Al₅GaTe₆ (space group Cm) | rVV10 | mean electron effective mass: 0.20 electron masses
MgAgAsO4 (space group Cmcm) | r2SCAN+D3(BJ) | mean electron effective mass: 0.35 electron masses
Li2HfWO6 (space group R-3) | r²SCAN | mean electron effective mass: 0.71 electron masses
RbLi₂AsBr₆ (space group R-3) | r2SCAN+SOC | mean electron effective mass: 1.26 electron masses